r2SCAN with a full core hole run on gallium zinc oxide (amorphous, 1 Ga per 1 Zn), O atom (of a hydroxyl; neighbours Ga at 1.88 Å (which has 5 O), Zn at 2.12 Å (4 O); H at 0.970 Å; 0.97 Å from the defect) at interstitial H (charge +1; as a hydroxyl; nearest metals Ga at 2.4 Å, Zn at 2.7 Å, Ga at 2.8 Å, Zn at 2.8 Å and Ga at 3.4 Å) (remark: such values missed their lab check; a learned potential made the glass) finished: ΔE_onset (O K-edge XAS, relative to the same atom without the defect) = 1.95 eV, shift of the intensity-weighted mean energy of the O K-edge absorption vs. the same atom with the defect absent = 0.62 eV
ωB97X-D3(BJ) run on gas-phase protolysis MoO2(acac)2 + HI → MoO2(acac)I + Hacac, Hacac: acetylacetone (enol), acac: acetylacetonate finished: change in entropy from reactants to products at 298 K and 1 bar = 51.9 J/(mol K), zero-point energy correction to the reaction enthalpy = 13.0 kJ/mol
r2SCAN+rVV10 run on adsorbed N monomer on the clean (0001) surface of beta-Si₃N₄ (remark: not checked against measurements; a lower site may have been missed; the surface is metastable, as it has a lower form) finished: E_ads (vs. isolated atom, negative = bound) = -3.555 eV
PBEsol ΔSCF on r2SCAN+rVV10 geometries run on 4H-SiC(0001), with one H on each top Si atom, F atom (in ClF, which has no bond to the surface; bonded to Cl) of reacted ClF3 (split into ClF (with no bond to the surface) and 2 × F (on Si)), coverage 1.02 per nm² (remark: other products may be lower; less sure, as electrons probably drifted into a level that the hole pulls down; a charge-transfer final state, so the main line may lie higher) finished: F 1s core ionization energy (relative to the vacuum level of the surface with no adsorbate, calibrated using one experimental peak) = 689.00 eV
DD-RSH-CAM run on CuAu-ordered GaAlAs2 (P-4m2), vanadium (V, which isn't a vacancy) on Al's site, an ordered alloy (remark: this method missed its lab check) finished: max. stable charge state q = 0.00 e, minimum stable charge state = -1 e
PBEsol + Landauer transport run on scandium at a Σ5 (001) twist boundary in body-centered cubic molybdenum, substitutional at Mo site, 2.01 solute atoms/nm² (remark: the same calculation in r2SCAN missed its lab check on pure metals' clean boundaries; may not be converged) finished: ΔγGB (specific resistance change from the clean GB) = 0.13 fΩ m², resistance-area product = 1.20 fΩ m², average electron reflection coefficient = 60.4 %, area-normalized Landauer conductance = 0.5046 ×10¹⁵ S/m²
DD-PBE0 on HSE06 geometries run on wurtzite AlN (P6₃mc), calcium-calcium pair (CaAl–CaAl), charge 0, spin 1, about C1 symmetry, nucleus: Ca with 5 N at 2.16 to 2.70 Å, part of the defect, 2.27 Å from the atom with the most spin (remark: the isotropic part lacks core polarization) finished: A_iso(⁴³Ca) = -5.55 MHz, anisotropic ⁴³Ca hyperfine constant b (A∥ = a + 2b) = -4.34 MHz
optB88-vdW//rev-vdW-DF2 run on IrCp(CO)2 adsorbed on Ir(111) precovered with 3.7 NH per nm², surface cell area 1.61 nm² (remark: the same calculation in rev-vdW-DF2 missed its lab check on clean surfaces; an adsorbate's ring lies on the surface, and has nearly left its metal; the layer has a lower arrangement that the search missed; the search may have missed a lower arrangement of the layer) finished: energy of adsorption (negative = exothermic) = -2.84 eV, adsorption energy penalty vs. the clean surface (positive = weaker binding) = 0.61 eV
rev-vdW-DF2 run on solid CB4F6O (SMILES [O+]#C[B-](B(F)F)(B(F)F)B(F)F), molecular crystal, space group P21/c, 8 formula units per primitive cell (remark: this method missed its lab check on differences between like compounds; probably too high, as the crystal has no thermal expansion or disorder) finished: entropy of sublimation at 298 K and 1 bar = 211 J/(mol K)
rev-vdW-DF2 run on Si(111), with one OH on each top Si atom, ordered monolayer of the aminosilane C16H37NSi (O-H* + R-SiMe2(NMe2) → O-SiMe2R* + HNMe2, R = dodecyl), coverage 3.13 molecules nm⁻², 2 per surface cell (remark: not checked against measurements; includes a rearrangement of the surface) finished: ΔE_rxn per molecule (vs uncoated surface + gas, negative if favourable) = -1.28 eV, area-normalized reaction energy with respect to the uncoated substrate and the vapor (negative values favorable) = -4.0 eV/nm²
r2SCAN ΔSCF on r2SCAN+rVV10 geometries run on clean Al(111), C atom (bonded to H and 2 C; one of 3 alike) of intact adsorbed pyridine, at a coverage of 0.91/nm² (remark: not checked against measurements; a charge-transfer final state, so the main line may lie higher) finished: core-level C 1s binding-energy shift (relative to C bonded to H and 2 C in gaseous pyridine, a mean over 3 such atoms, after adding the adsorbate-free surface's work function) = -1.63 eV, final-state (screening) part of the C 1s shift (relative to C bonded to H and 2 C in gaseous pyridine, a mean over 3 such atoms, after adding the adsorbate-free surface's work function) = -3.01 eV
transition-state theory on ωB97M-V//r2SCAN+rVV10 run on ZnF2(110) with one added ZnF2 unit, ligand transfer F* + SiHCl(CH3)2 → Cl* + SiHF(CH3)2, which hands Cl to the added Zn atom (originally bonded to 5 F), 1.65 nm² cell (remark: r2SCAN+rVV10 missed its lab check on barriers; the products lie above the transition state) finished: lg(k/s⁻¹) at 150 °C, reactant already adsorbed = 7.0, lg(k/s⁻¹) at 250 °C, reactant already adsorbed = 8.1, lg(k/s⁻¹) at 350 °C, reactant already adsorbed = 8.9
optB86b-vdW on r2SCAN geometries run on Si₂Ta (P6₂22), gallium at the tantalum position (GaTa), chemical potentials bounded by the elemental phases or spontaneous vacancy formation, competing compounds not considered (remark: not checked against measurements) finished: dissolution energy of Ga from bulk Ga (Ta-rich) = 4.07 eV, dissolution energy of Ga from bulk Ga (Si-rich) = 2.71 eV
r2SCAN+rVV10 run on Pr-doped m-ZrO₂ (P21/c), 12.5 cat% Pr, with 3.12% compensating O vacancies, σ = 0, single SQS configuration, Zr₂₈Pr₄O₆₂ (remark: not checked against measurements; 4f levels left out) finished: calculated bandgap (counting any defect levels) = 4.03 eV
transition-state theory on HSE06-D3(BJ)//r2SCAN+rVV10 run on otherwise clean InN(11-20), reaction C2H5* + H* → C2H6(g) (recombinative desorption) at two bonded surface atoms (In-C2H5 and N-H), 1.40 nm² cell (remark: r2SCAN+rVV10 missed its lab check on barriers) finished: log10[k(400 °C)/s⁻¹] = -1.2, log10[k(550 °C)/s⁻¹] = 1.4, log10[k(700 °C)/s⁻¹] = 3.2
r2SCAN meta-GGA run on amorphous In-Ga oxide (In:Ga = 3:1), O atom (bonded to 4 In; 3.75 Å from the defect) at interstitial H (charge +1; as a hydroxyl; nearest metals In at 2.4 Å, In at 2.6 Å, Ga at 2.8 Å, In at 2.8 Å and In at 3.0 Å) (remark: such values missed their lab check; a learned potential made the glass; includes a lasting rearrangement of the glass) finished: ¹⁷O QCC (C_Q) = -1.37 MHz, quadrupole asymmetry parameter η = 0.56